Calculated properties

Formula, System, Functional, Remark, Vibrational frequency of N in the fixed host (lower of two modes across the path) [cm⁻¹], Vibrational frequency of N in the fixed host (higher of two modes across the path) [cm⁻¹]
TS geometry for migration of atomic nitrogen into Rh(111), "the most weakly bound atom of an adsorbed layer of 10.6 N atoms/nm² (6 per cell), with the others left on the surface, between its most stable site on the surface and that up to 2.15 Å deep", rev-vdW-DF2, the saddle leads to a state with a displaced host atom, 547, 751